an Au atom occupying an Zr site in amorphous Ru50Zr50 (mean over sites) was studied in RPBE on r2SCAN geometries (remark: not checked against measurements; a learned potential made the glass; some hops end in hardly any well; only 1 site gave a value; sites were chosen for an easy hop of the host's atom), where its energy barrier for hopping into an adjacent Zr vacancy equals 0.46 eV.